With DD-PBE0 on HSE06 geometries, we obtain for a zirconium–nitrogen defect pair (Zr_Hf–N_i) in monoclinic HfO2 (charge 0, spin 1/2, about C1 symmetry, nucleus: O with 3 Hf at 2.04 to 2.15 Å, 2.51 Å from the atom with the most spin) (remark: this charge is never the stable one) a ¹⁷O A_iso of -14.3 MHz, an axial component of the ¹⁷O hyperfine tensor, (A∥ − A_iso)/2 of -8.85 MHz, a ¹⁷O quadrupole coupling constant of 0.86 MHz and a Voronoi spin population of the atom of 0.050 electrons.

With ωB97M-V/SMD//B3LYP-D4, we obtain for Si–Si bond cleavage in the SiGe cluster model Si(OH)3-Si(SiH3)2GeH3 by F⁻ in aqueous solution (with 3 extra explicit water molecules and 1 M etchant, via an associative route) (remark: this method missed its lab check) a Gibbs energy ΔG of the post-reactive complex relative to the reactants at infinite separation (25 °C) of -71.4 kJ mol⁻¹.

Calculations on the reaction HF(g) → HF(surface, split or whole) on rearranged form of amorphous Si3N4 with F and NH, after adsorbing 5.2 HF per nm² (1.16 nm² cell) with r2SCAN+rVV10 (remark: not checked against measurements; a rebuilt layer, which a real surface needn't reach; its edge-sharing tetrahedra may be unusually reactive; one patch of a glass that a learned potential made) yield a coverage-averaged reaction energy, 0 → this coverage of -2.05 eV and an interval-averaged reaction energy (coverage from 3.4/nm² to the current coverage) of -1.21 eV.

Calculations on Ag at the coincidence interface of Ru(0001) with N-terminated TiN(111) (one solute atom per 1.01 nm², matched at 16:13 surface cells, rotated by 13.9°, TiN strained by 0.3% and 0.3%) with r2SCAN (remark: not checked against measurements; an idealized interface, with no sites tried inside the TiN) yield an E_seg at the most favorable segregation site, relative to a substitutional site in bulk Ru (negative if bound) of -0.89 eV.

Calculations on the band of the twist of SiH2 bonded to C and Ge (mixed with the rock of CH3 bonded to Si; one mode per cell) at the reacting site after the step SiH3CH3(g) → SiH2CH3* + H* (at neighbouring atoms of two dimers in one row (bare Ge and bare Ge)) on bare Si(001)-2×1 (A_cell = 2.4 nm²) with r2SCAN+rVV10 (remark: not checked against measurements; the product may have lower forms) yield an IR band intensity per simulation cell (electric field along the surface normal) of 0.0 km/mol.

Calculations on diffusive transport of fluorine along the Rh(111)/TiN(111) coincidence interface (TiN terminated by N) (16:13 lattice match, 13.9° rotation, strains of -0.4% and -0.4% in TiN) with RPBE (remark: the same calculation in r2SCAN missed its lab check; an idealized interface; metastable, as the host can rebuild around the defect; some host atoms leave their sites in the lowest form) yield an interstitial F migration energy along [-101] of 0.94 eV and an interstitial F migration energy along [1-21] of 0.94 eV.

Calculations on InSb (F-43m) at a substitutional Sn doping level of 4.5×10²⁰ cm⁻³ (In-site dopant fraction x = 3.12%) (neutral dopants in a periodic supercell, lattice constants fixed at the undoped r2SCAN+rVV10 values, without SOC) with HSE06 on r2SCAN geometries (remark: not checked against measurements; the Fermi level is uncertain; the sampled k-points may miss some valleys) yield a Fermi energy measured from the bottom of the conduction band of 1.007 eV.

Calculations on an O atom (bonded to 2 In, 1 Ga and 1 Zn; 3.03 Å from the defect) at interstitial H (charge +1; as a hydroxyl; nearest metals Zn at 2.3 Å, Zn at 2.4 Å, Zn at 2.5 Å, Ga at 2.6 Å and In at 2.9 Å) in a-InGaZnO4 obtained at a quenching rate of 3 K ps⁻¹ with r2SCAN (remark: such values missed their lab check; a learned potential made the glass; includes a lasting rearrangement of the glass) yield a ¹⁷O C_Q of 3.20 MHz and a η_Q of 0.20.

Calculations on the reaction Sc(Me-amd)Cp2* → Sc(CH3NC(CH3)NCH2)Cp2* + H* on Al/Sc-terminated Al3Sc(111) precovered with 15.3 Al per nm² (2.03 nm² cell, Me-amd: N,N'-dimethylacetamidinate) with optB88-vdW//rev-vdW-DF2 (remark: the same calculation in rev-vdW-DF2 missed its lab check on clean surfaces' barriers; the surface itself rearranges; the layer rearranges into a higher form than its reference, and a lower one may exist; the clean surface was searched harder than the layer; only an estimate, as no saddle converged) yield a coverage-induced shift of the transition-state energy from its clean-surface value, both relative to the gas phase of 0.41 eV.

Calculations on the aqueous cleavage of the Si-O bond of Si(OH)3-OAl(OH)2(H2O) (a cluster model of a silicate of Al) by HF (3 further explicit waters, etchant at 1 mol/L, associative path) with LC-ωPBE-D3(BJ)/SMD//B3LYP-D4 (remark: this method missed its lab check; includes the metal's uptake of water; the metal may hold too few waters; forms with a further bridge, which can be much lower, were left out) yield a ΔG of TS1 for Si-F bond formation at 25 °C with respect to the separate reactants of 27.6 kJ mol⁻¹ and a Gibbs free energy of the first intermediate (adduct) relative to the separated reactants at 25 °C of 20.1 kJ mol⁻¹.

With harmonic transition-state theory on r2SCAN+rVV10//rev-vdW-DF2, we obtain for CH3CH2CH2C(ads) → CH3CH2CHC(ads) + H(ads) on RuAl(110) with mixed Al/Ru termination (remark: the same calculation in rev-vdW-DF2 missed its lab check on barriers; the slab's lower magnetic state isn't used) a lg(k_fwd/s⁻¹) at 200 °C of 8.9, a lg(k_fwd/s⁻¹) at 300 °C of 9.6, a lg(k_fwd/s⁻¹) at 400 °C of 10.2 and a log10 k_b (s⁻¹ per site, unit coverages) at 300 °C of 8.1.

Calculations on a freestanding 1.18 nm (111) film of Mo (#229) (13-atomic-layer slab, ordered N adsorption on the top side at 5.8 × 10¹⁴ atoms/cm², conduction along [10-1] at 300 K, site-projected within atomic spheres) with r2SCAN yield a ballistic conductance projected onto the N adsorbate, normalized to the total of 1.3 %, a G_layer/G_total (ballistic, layer 1 from the top) of 12.0 %, a G_layer/G_total (ballistic, layer 2 from the top) of 9.4 %, a G_layer/G_total (ballistic, layer 3 from the top) of 9.0 %, a G_layer/G_total (ballistic, layer 4 from the top) of 7.5 % and a G_layer/G_total (ballistic, layer 5 from the top) of 5.4 %.